DFT results

| formula | symmetry | system | theory | remark | result |
|---|---|---|---|---|---|
| BiCu | P63/mmc | neutral Cu-on-Bi antisite, 32-atom cell | PBE+D4 | - | DOS near E$_F$ (about ±0.4 eV) 0.400 states/eV per atom |
| monoclinic YAl$_5$N$_6$ | C2/m | - | LAK | - | computed E$_g$ 2.5 eV |
| HfSnTeSSe$_2$ | - | atomically thin sheet | PBE | - | E$_f$ -0.7 eV atom⁻¹ |
| hexagonal FeCo$_5$ | P$\bar{6}$m2 | (11$\bar{2}$0) slab, 4.9 Å film | PBEsol | doubtful | DOS near E$_F$ (about ±0.2 eV) 1.159 states/eV per atom; spin polarization around the Fermi energy -76.32 % |